With DFT-PBEsol, we obtain for the (010) surface plane of Tl₂Se₃ (thallium(III) selenide) in C2/c (12.6 Å thin film) an electron affinity of 3.98 eV.
Calculations on H(N) in Ti₂InN MAX phase (1/8 substitution) with MACE-MPA-0 (machine-learned potential) yield a substitution energy of 3.50 eV.
With DFT-HSE06, we obtain for the (010) surface plane of Y₂IrNi in P2₁/m (4.1 Å thin film) (remark: doubtful: it includes the strain energy of another functional's geometry) a surface energy of 1.39 J/m².
Calculations on Sn(S)× (next to 3 Pb and 2 Sn) in Pb₃SnS₄ in Amm2 (24-atom supercell, referenced to the pure elements) with MACE-MPA-0 (machine-learned potential) (remark: doubtful: it includes the strain energy of another functional's geometry) yield a formation energy of 2.08 eV.
With DFT-PBEsol, we obtain for Ag₂HgSiSe₃Te in Cm a volume of 26.3 Å³ per atom.
With PET-MAD-S 1.6 (machine-learned potential), we obtain for the (001) surface plane of SrMg₂Pt in Cmcm (12.2 Å thin film) a surface energy of 0.71 J/m².
Calculations on ZrSnSe4 in Pmn21 with vdW-DF-cx yield a density of states within about 0.4 eV of the Fermi level of 0.310 states/eV per atom.
With PBE0@PBE, we obtain for a free-standing 2D crystal of 1T-hafnium disulphide in P3̄m1 (1-layer) a computed smallest direct gap of 3.850 eV.
Calculations on F(O) (next to 2 Cu) in Ca₂CuO₃ (dicalcium cuprate) in Immm (1/15 substitution) with MS1 (remark: doubtful: the average over energy may be far from the value at the Fermi level itself, and can even change the other way) yield a density of states within about 0.4 eV of the Fermi level of 0.150 states/eV per atom.
With TM, we obtain for the (010) surface of In3Ga2P4Sb in Cm (4.1 Å film) (remark: doubtful: it includes the strain energy of another functional's geometry) a surface energy of 0.57 J/m².
Calculations on V(P)× (next to 1 B) in Ga₃Al₂B₃P₈ in P222 (32-atom supercell, referenced to the pure elements) with DFT-HSE06 (remark: doubtful: it includes the strain energy of another functional's geometry) yield a formation energy of 3.17 eV.
Calculations on a neutral Mn vacancy (site 1 of 2) in ZnMn2SnO6 in R3 (40-atom cell, from the pure elements) with DFT-PBEsol yield a formation energy of 1.87 eV.
Calculations on Ni2Zr2Ge3 in Cmcm with MACE-MPA-0 (machine-learned potential) yield a formation energy of -0.62 eV per atom.
With HISS, we obtain for the (101̄0) surface plane of Ti₃TaIn₂ in P3̄m1 (12.1 Å thin film) a work function of 4.04 eV.
With DFT-PBEsol, we obtain for a neutral Ca vacancy in CaPdIn5 in P4/mmm (28-atom cell) (remark: doubtful) a density of states within about 0.4 eV of the Fermi level of 0.369 states/eV per atom.
With DFT-r2SCAN, we obtain for Ti₃PN in Cmcm a volume of 12.6 Å³ per atom.